Simulation summary

Compound	System	Theory	Remark	Result
the gas-phase reaction P(OMe)3 + NH3 → P(NH2)(OMe)2 + MeOH	-	CCSD(T)//PBE0-D3(BJ)	not checked against measurements; the barrier from the reactants' complex may be much higher	enthalpy of activation at 298 K (one step, relative to separated reactants) 198.7 kJ/mol
gaseous GeH2(vinyl)⁻	singlet, anion of: dihydrido(vinyl)germanium	ωB97X-D3(BJ)	-	ZPE correction 1.480 eV; lowest harmonic frequency 156 1/cm; highest harmonic frequency ω_max 3158 1/cm
CH3CH(CH3)NCHCHNH adsorbed on the Ni/Si-terminated NiSi(111) surface	-	rev-vdW-DF2	this method missed its lab check on binding energies; the surface itself rearranges	G_ads (harmonic), 10 Pa, 200 °C -2.01 eV; G_ads (harmonic), 10 Pa, 300 °C -1.68 eV; G_ads (harmonic), 10 Pa, 400 °C -1.35 eV
gaseous Mo(NtBu)2Me2⁻	doublet, anion of: bis(tert-butylimido)dimethylmolybdenum	ωB97X-D3(BJ)	-	net Hirshfeld charge on the Mo atom 0.59 e; Hirshfeld charge on each tert-butylimido ligand -0.48 e; stockholder (Hirshfeld) charge on each methyl ligand -0.32 e; Hirshfeld atomic spin population of molybdenum 0.85; Hirshfeld spin population on each tert-butylimido ligand 0.01; spin population (Hirshfeld) of each Me ligand 0.06
cadmium–tungsten neutral-atom pair in isolation	lowest potential curve found, separated-atom asymptote set to zero	scalar-relativistic CCSD(T)	not checked against measurements; lacks spin-orbit coupling, which matters here	interaction potential at an internuclear distance of 1.1 Å 168.0 eV; interaction potential at an internuclear distance of 1.2 Å 109.5 eV; interaction potential at an internuclear distance of 1.3 Å 72.55 eV; interaction potential at an internuclear distance of 1.4 Å 48.75 eV; interaction potential at an internuclear distance of 1.5 Å 33.23 eV; interaction potential at an internuclear distance of 1.6 Å 22.52 eV
the product complex of the gas-phase ligand exchange Pt(acac)2 + AlCl3 → Pt(acac)Cl + Al(acac)Cl2	singlet; acac: acetylacetonate	ωB97X-D3(BJ)	-	r(Al–O) for the bond made in the reaction 1.83 Å; Mayer bond order of the new Al–O bond made by the reaction 1.49
the gas-phase ion-pair formation e⁻ + Cu(OH)(Me-amd) → Cu(Me-amd)⁺ + OH⁻ + e⁻	Me-amd: N,N'-dimethylacetamidinato	B2GP-PLYP-D3(BJ)//ωB97X-D3(BJ)	not checked against measurements	thermodynamic energy threshold E_thr at 0 K 7.81 eV
α-cristobalite SiO2(101) with 4.9 single silanols per nm²	reaction O-SiH2(NEt2)* + NH2 → O-SiH(NEt2)* + NH3 (hydrogen abstraction by a radical; following O-H* + SiH2(NEt2)2 → O-SiH2(NEt2)* + HNEt2; the grafted Si is bonded to one O of the surface), 1.63 nm² cell	HSE06-D3(BJ)//r²SCAN+rVV10	-	calculated initial band gap Eg of the thin slab with its surface states 6.03 eV; ε_HOMO of the starting slab relative to the vacuum level -6.90 eV; energy of the slab's lowest unoccupied state relative to the vacuum level before reaction -0.88 eV; calculated thin-slab band gap including surface states at the transition state 3.20 eV; calculated E_LUMO − E_HOMO of the thin slab after the step (surface states counted, any volatile product removed) 2.91 eV; highest occupied level of the slab relative to the vacuum level after the reaction and removal of any gaseous product -5.33 eV
Ni(tmeda) adsorbed on Si-terminated NiSi2(111)	tmeda: tetramethylethylenediamine	RPBE//rev-vdW-DF2	the same calculation in rev-vdW-DF2 missed its lab check	formation energy taking Ni(s), CH4(g), NH3(g) and H2(g) as the reference states 6.70 eV
substitutional Mg on an Ga site with added H near the amorphous Al2O3/amorphous InGaZnO4 interface	distance from interface 1 into the amorphous InGaZnO4: 2.3 Å	TASK	one site in one model; one charge is only metastable; includes a wider rearrangement of the stack; the same calculation in HSE06 missed its lab check	(+2/0) charge transition level above the a-InGaZnO4 VBM -0.06 eV; (+1/0) charge transition level above the a-InGaZnO4 VBM -0.74 eV
pristine m-WO3(001)	ordered monolayer of the carboxylic acid C11H5F17O2 (R-COOH → RCOO* + H*, R = 1H,1H,2H,2H-perfluorodecyl, H* on a surface anion), areal density 1.84 nm⁻², 1-molecule supercell	rev-vdW-DF2	not checked against measurements; protons moved, so the layer isn't quite the equation's product	energy of reaction per attached molecule starting from the unfunctionalised substrate and the gas (negative if downhill) -1.95 eV; reaction energy per unit area relative to the uncoated surface and gas-phase molecules (negative = favorable) -3.6 eV/nm²
H transfer from CH3OH* to Me-amd* to form HMe-amd* and CH3O* on Rh(111)	HMe-amd: N,N'-dimethylacetamidine, Me-amd: N,N'-dimethylacetamidinate	optB88-vdW//rev-vdW-DF2	the same calculation in rev-vdW-DF2 missed its lab check	Ea relative to separately adsorbed reactants 0.18 eV